Calculated properties

Task: estimate the HSE06 result for rhombohedral ordered In0.75Ga0.25N (R-3m).
Answer: computed min. direct gap 1.536 eV

Task: estimate the r2SCAN result for monoclinic Au5 Ni1 (C2/m).
Answer: formation energy per atom 0.06 eV atom⁻¹